With r2SCAN, we obtain for Cr3AlC in Pm-3m a maximum atomic magnetic moment μ_max of 1.98 μ_B, a J_s of 1.33 T, an absolute value of the spin polarization at E_F of 24 % and an E(lowest non-FM order) − E(FM) of 6 meV per magnetic atom.